DFT results

Formula; Symmetry; System; observed; Method; Remark; Electron effective mass m* [m0]
tetragonal Y2O2Te; I4/mmm; -; -; rSCAN; -; 1.72
trigonal Al3In3P2As4; P3m1; -0.75% (0001) biaxial strain; -; r2SCAN meta-GGA; doubtful; 0.10
rhombohedral HgCsN3O6; R3; -4.5% (0001) biaxial strain; -; HSE06 hybrid DFT; doubtful: two programs disagree under PBEsol; 0.46
orthorhombic TlCsF2; Amm2; -; -; DFT (PBEsol); doubtful; 0.42
InSnCrCl6; P3; -; -; DFT-LDA; -; 1.78
rhombohedral Al7PAs2Sb4; R3m; at 4 GPa; -; HSE06 hybrid DFT; -; 0.34
ZrGeO4; I41/a; -; -; r2SCAN meta-GGA; -; 1.00
monoclinic AuCl3; P2_1/c; (001)-plane biaxial strain: +1%, cell clamped out of plane; -; rev-vdW-DF2; -; 1.86
rhombohedral FeLa2LiO6; R-3; -1% (11-20) biaxial strain; -; r2SCAN meta-GGA; "not the ground state; doubtful"; 1.48
rhombohedral BiCsSSe; R3m; -0.8% (0001) biaxial strain; -; HSE06 hybrid DFT; -; 0.22
triclinic C14H4S12; P-1; -3% (001) biaxial strain; -; DFT-LDA; doubtful: the result may have an error that comes from the set-up or the analysis; 2.74
hexagonal SrO; P6_3/mmc; +2% (11-20) biaxial strain; unstrained SrO (Fm-3m): electron mass = 0.77 m_e (polaron, Hall mobility); r2SCAN meta-GGA; doubtful; 0.72
rhombohedral La2Mg3O6; R3m; -; -; HSEsol; -; 0.56
cubic MoRb4S4; P-43m; sheared by +3.6% between the [110] and [001] axes; -; DFT (PBEsol); doubtful: the gap is so narrow that the bands may be inverted; 0.93
Cs4CdSc2Cl12; R-3m; -; -; HSE06 hybrid DFT; doubtful; 2.07
delafossite CuGaO2; R-3m; +2.25% shear strain between [1-100] and [0001]; -; PBEsol+D3; -; 0.44
triclinic HgAgKS2; P1; -; -; vdW-DF-C09; -; 0.22
monoclinic InAgMgTe3; Cm; -; -; DFT (PBEsol); -; 0.07
GeBi2Te4; R-3m; -; -; TASK; -; 0.22
tetragonal Sn3MgO4; P4mm; -; -; revTPSS; -; 0.44
cubic Cu4I3Cl; P-43m; -1% (001) biaxial strain; -; DFT (PBEsol); -; 0.16
monoclinic GaTlCl6; C2; -; -; LDA (VWN); -; 0.71
trigonal PtSnS4; P3m1; -; -; DFT-LDA; -; 0.53
monoclinic C7H3AtN4; P2_1; at 1.5 GPa; -; rVV10; doubtful; 7.41